Calculated properties

Task: estimate the DD-PBE0 on HSE06 geometries result for an oxygen divacancy in cubic Y2O3 (charge +1, spin 1/2, about C2 symmetry, nucleus: Y with 5 O at 2.18 to 2.30 Å, 3.62 Å from the atom with the most spin, mean of 2 alike) (remark: hardly checked against measurements for such a metal; the orbital term is left out, and may be large; the isotropic part lacks core polarization).
Answer: ⁸⁹Y isotropic hyperfine coupling constant -27.2 MHz and A_dip(⁸⁹Y) (A∥ = A_iso + 2A_dip) -4.62 MHz